DFT results

dissociation step *Mo(CO)6 → *Mo(CO)5 + *CO on O/Mo(110) with 11.4 O atoms per nm² already on the surface, 1.75 nm² cell; harmonic transition-state theory on rev-vdW-DF2 (remark: this method missed its lab check on clean surfaces' barriers; the layer rearranges into a higher form than its reference, and a lower one may exist; the layer has a lower arrangement that the search missed; may be too fast, as any rise to the separated fragments isn't counted); base-10 logarithm of the forward reaction rate constant in s⁻¹ at 200 °C: 6.6; base-10 logarithm of the forward reaction rate constant in s⁻¹ at 300 °C: 7.7; base-10 logarithm of the forward reaction rate constant in s⁻¹ at 400 °C: 8.4
the gas-phase reaction GeH3(vinyl) → GeH3 + vinyl; a collision-limit estimate on CCSD(T)//PBE0-D3(BJ) (remark: not checked against measurements); maximum possible log10 k∞ at 200 °C, k∞ in s⁻¹: -21.1; maximum possible log10 k∞ at 300 °C, k∞ in s⁻¹: -14.2; maximum possible log10 k∞ at 400 °C, k∞ in s⁻¹: -9.4
amorphous InGaZnO4 of low density (4.75 g/cm³), Ga atom (bonded to 4 O; 3.03 Å from the defect) at an O vacancy holding one H (charge -1; as H on metal; the missing O was bonded to 2 In and 1 Ga; nearest metals Ga at 1.8 Å, In at 2.2 Å, Zn at 2.7 Å, Ga at 3.0 Å and In at 3.2 Å); HSE06 on r2SCAN geometries (remark: such values missed their lab check; a learned potential made the glass; it may ionize in a larger cell; metals trap two of the electrons, and in HSE06 such forms are almost never as stable as charge +1); quadrupole interaction constant C_Q of the ⁷¹Ga nucleus: 16.0 MHz
scandium trialuminide (Al3Sc) [Pm-3m, no. 221], vacancy-mediated migration of Co, on Al's site, paired with a vacancy of Al; optB86b-vdW on r2SCAN geometries; μ(Co) at the transition state: 0.35 μB
clean Cu(111), reaction ethanedithiol → C2H5S2* + H* (by S-H scission; ethanedithiol = 1,2-ethanedithiol), 0.88 nm² cell, gas at 10 Pa; transition-state theory on rev-vdW-DF2//r2SCAN+rVV10 (remark: this method missed its lab check on sticking probabilities); activation energy for reaction out of the adsorbed state from the Arrhenius equation at 250 °C: 0.24 eV; log10 of the surface reaction rate constant relative to the adsorbed state, k in s⁻¹, T = 250 °C: 10.5; log10 of the backward rate constant (s⁻¹) at 250 °C: 3.8; log10 of the reaction probability per surface collision at 250 °C: 0.0
an As dangling bond (backed by one As, one Ga and one In) near the interface of Al2O3 on As-terminated In0.5Ga0.5As(001), 1.3 Å into the In0.5Ga0.5As from interface 1, the upper As-terminated (001) face of In0.5Ga0.5As against Al2O3, total charge 0, reaction: As-H + H2O → As-OH + H2; r2SCAN + harmonic transition-state theory (remark: one path at one site in one model; an end point may not be fully relaxed; more than one step, with one saddle converged; the path dips below its end; only H's modes are counted; no tunnelling; not checked against measurements); reverse-rate isotope ratio, H over D, at T = 125 °C: 1.7; reverse-rate isotope ratio, H over D, at T = 400 °C: 1.7
one Mn atom on free-standing monolayer graphene with a single-hexagon pore of six missing atoms; RPBE on r2SCAN+rVV10 geometries (remark: the same calculation in r2SCAN+rVV10 missed its lab check); binding energy at the global-minimum site with respect to the free atom, positive if bound: 6.25 eV; energy at the most stable site relative to an adatom on the pristine sheet: -6.49 eV
(0001) surface of titanium carrying 5.1 Cl per nm² on the terrace, etch step *TiCl + *Cl → TiCl2(g) (the Ti is an adatom, and takes Cl from the terrace), 1.19 nm² cell; RPBE//r2SCAN+rVV10 (remark: not checked against measurements; its electronic state is in doubt; r2SCAN+rVV10's magnetism here may be an artefact; the saddle may be that of another motion); kinetic barrier: 0.17 eV; reverse barrier from the adsorbed products: 0.34 eV
clean NiAl(110) surface, O atom (bonded to C, and to Al of the surface; accepting an H bond from O) of intact adsorbed hexafluoroacetylacetone (enol), coverage 1.08 per nm²; r2SCAN ΔSCF on r2SCAN+rVV10 geometries (remark: its lab check passed, but had no case like this); EB(O 1s) (EF = 0, calibrated to one experimental line): 531.17 eV
HfO2 (amorphous), one N2 molecule, at one cell's bottleneck, centred 1.35 Å from the nearest atom of the undisturbed glass, closest contact N to O 2.12 Å; rev-vdW-DF2 on r2SCAN+rVV10 geometries (remark: not checked against measurements; a learned potential made the glass; bonds of the glass change; for the intact gas, which may also react with the glass; the gas reacts beyond the saddle; a lower path may be missing); activation energy of permeability (peak of the lowest-barrier path across the glass, gas-phase reference): 6.23 eV; ETS − E_min for diffusion (TS: highest point of the easiest path through the glass, min: lowest-energy site): 4.45 eV
gas-phase DI channel e⁻ + MoClBr2 → 2e⁻ + MoClBr⁺ + Br; r2SCAN-D4//ωB97X-D3(BJ) (remark: not checked against measurements); thermochemical threshold at 0 K: 11.85 eV
amorphous SiO2 with 4.1 OH/nm², reaction [C2H3O2]* + Ti(NMe2)4 → NMe2* + [C2H3O2]Ti(NMe2)3 (Ti(NMe2)4 = tetrakis(dimethylamido)titanium) at a full inhibitor layer of acetic acid (bound by AcOH + OH* → C2H3O2* + H2O; 3.4 per nm²), less one molecule per cell,, 1.45 nm² cell; r2SCAN+rVV10 (remark: not checked against measurements; an unconfirmed saddle; one patch of a glass that a learned potential made; the slab has a lower form); transition-state energy referenced to the reactants at infinite separation: -0.11 eV; surface reaction barrier starting from the adsorbed state: 0.70 eV
gas-phase reaction Ru(tmm)(CO)2 + SiH3NHSiH3 → RuH(N(SiH3)2)(tmm)(CO)2, second reactant: a molecular model of an imide bridge; surface modeled: silicon nitride; tmm: trimethylenemethane; PW6B95-D3(BJ)//ωB97X-D3(BJ) (remark: not checked against measurements; the pair has a much lower bound form, so the molecule may stay on the site instead; a species has a lower, rearranged form; a species is a high-lying triplet, not what would really form); ΔH of reaction at 298 K: 165.6 kJ/mol
clean TiN(100) surface, C atom (in C4F5; bonded to 2 C, and to Ti of the surface) of reacted hexafluorobutadiene (split into C4F5 (on Ti) and F (on Ti)), coverage 0.86 per nm²; PBEsol ΔSCF on r2SCAN+rVV10 geometries (remark: its lab check passed, but had no case like this; other products may be lower); EB(C 1s) (EF = 0, calibrated to one experimental line): 284.20 eV
Ge–O bond cleavage in Ge(OH)3-OGe(OH)3 (GeO2 cluster model) by HF2⁻ and NH4⁺ in aqueous solution, 3 further explicit waters, etchant at 1 mol/L, its parts already together, associative path; r2SCAN-D4/SMD//B3LYP-D4 (remark: this method missed its lab check); free energy of the pre-reaction complex with respect to the isolated reactants at 25 °C: -3.1 kJ/mol; ΔG_TS1 relative to the sum of the isolated reactants (Ge–F bond making, T = 25 °C): 14.9 kJ/mol; Gibbs free energy of the first intermediate (adduct) relative to the separated reactants at 25 °C: -7.6 kJ/mol; ΔG of the second intermediate vs. separated reactants (adduct, 25 °C): -5.0 kJ/mol; G_rel of the 3rd TS (Ge-O bond-breaking step, T = 25 °C, zero at isolated reactants): 6.7 kJ/mol; G(product complex) − G(separated reactants) at 25 °C: 3.9 kJ/mol
gaseous CdMe; ωB97M-V//PBE0-D3(BJ); multiplicity of the most stable spin state: 2
hydrolysis of the Si–N bond in the SiCN cluster model Si(NH2)3-N(CH3)2 by H2O in aqueous solution, 3 further explicit waters, in pure water, associative path; r2SCAN-D4/SMD//B3LYP-D4 (remark: this method missed its lab check; the change with temperature is unreliable; ωB97M-V's Si-N barriers are far below those from measured etch rates); log10(k_Eyring/s⁻¹) per bond at 80 °C in pure water: 5.0; log10(k_Eyring/s⁻¹) per bond at 160 °C in pure water: 5.0
isolated system of two neutral silicon atoms, lowest electronic state found, relative to the separate atoms; scalar-relativistic MP2 (remark: not checked against measurements); pair potential V(r) at r = 0.4 Å: 957.1 eV; pair potential V(r) at r = 0.45 Å: 742.5 eV; pair potential V(r) at r = 0.5 Å: 552.1 eV; pair potential V(r) at r = 0.6 Å: 309.3 eV; pair potential V(r) at r = 0.7 Å: 183.6 eV; pair potential V(r) at r = 0.8 Å: 115.2 eV
vapor-phase elimination of atomic Cl from AlCl(OH) to give Al(OH); r2SCAN-D4//ωB97X-D3(BJ) (remark: not checked against measurements); bond dissociation energy (BDE) at 0 K: 3.32 eV
zinc-blende CdS [F-43m], Ge on Cd's site; DD-RSH-CAM (remark: a further charge may be stable); highest stable charge q: 2 e; lowest stable charge state: 0.00 e
initially bare Al(110), after adsorbing 8.9 F per nm², 0.90 nm² cell; rev-vdW-DF2//r2SCAN+rVV10 (remark: a rebuilt layer, which a real surface needn't reach; r2SCAN+rVV10 missed its lab check on level shifts); electronic work function: 5.60 eV; work function change relative to the unmodified surface: 1.34 eV
electron-impact ion-pair formation from gas-phase IrCl(OH) yielding IrCl⁺ and OH⁻; PBE0-D3(BJ)//ωB97X-D3(BJ) (remark: not checked against measurements); thermochemical threshold at 0 K: 11.19 eV
the gas-phase dissociation WO2(OH)(OtBu)⁺ → WO2(OH) + OtBu⁺ (rearranged); ωB97M-V//ωB97X-D3(BJ) (remark: not checked against measurements); dissociation energy (T = 0 K): 0.70 eV
first intermediate in the aqueous cleavage of the Si-O bond of Si(OSi(OH)3)2(OH)-OSi(OH)3 (a cluster model of SiO2) by OH⁻, 3 further explicit waters, etchant at 1 mol/L, associative path; at this point: adduct; ωB97M-V/SMD//B3LYP-D4; Wiberg bond index of the Si–O bond to the leaving group: 0.67; intrinsic atomic orbital partial charge on the central silicon atom: 1.89 e; leaving-oxygen IAO charge: -1.02 e
SiBr4 on clean Rh(111), coverage 1.01 per nm², intact; r2SCAN+rVV10 (remark: at best metastable, as a reacted form is lower in r2SCAN+rVV10); E_def,surf: 0.09 eV; E_def(adsorbate): 0.06 eV; adsorbate-slab interaction energy, excluding deformation energies: -1.37 eV; ΔEc,nl on adsorption (nonlocal dispersion term): -0.72 eV; zero-point energy change upon adsorption (ΔZPE): 0.00 eV; ω_max of the adsorbate (harmonic): 472 cm-1
gaseous SiEt3⁺, singlet, cation of: triethylsilicon; ωB97X-D3(BJ); E_ZPE: 5.372 eV
gas-phase ion-pair formation e⁻ + SiMe2I2 → SiMeI2⁺ + CH3⁻ + e⁻; r2SCAN-D4//ωB97X-D3(BJ) (remark: not checked against measurements); thermochemical threshold at 0 K: 10.60 eV
bare Ru(0001), ordered monolayer of the carboxylic acid C12H24O2 (R-COOH → RCOO* + ½ H2, R = undecyl), 3.97 molecules per nm², 1 per cell; rev-vdW-DF2; number of gauche defects in the chains: 0 per cell; avg. no. of bonds to substrate: 2 per molecule; avg. bond length, adsorbate O to substrate Ru: 2.10 Å
dissociation of adsorbed CH3CCH into adsorbed CH3C and CH on the Si-terminated C54 TiSi2(111) surface; rev-vdW-DF2 (remark: not checked against measurements); reaction energy E_rxn, non-interacting separate adsorbates: 0.48 eV
IrAl [Pm-3m, no. 221], complex of one Ir atom on an Al site and one Al vacancy; r²SCAN (remark: not checked against measurements; an unusually small prefactor, for which the harmonic approximation is untested); Vineyard prefactor: 0.092 THz
tetragonal (P42/nmc) HfO2 with In on 6.25% of the cation sites and compensating vacancies on 1.56% of the O sites, stress-free, one quasi-random Hf30In2O63 cell; DFT-LDA (remark: not checked against measurements; the tetragonal cell is distorted, and is tetragonal only on average); average high-frequency dielectric constant ε∞: 5.14
an O vacancy near the interface of amorphous HfO2 on amorphous InGa3Zn2O8, 5.5 Å into the amorphous HfO2 from interface 2, total charge +1, reaction: H in the O vacancy → the vacancy + H on a nearby anion; HSE (remark: one path at one site in one model; not checked against measurements); energy barrier from the initial state to the transition state: 2.21 eV; activation energy of the reverse reaction: 0.25 eV; reaction energy: 1.96 eV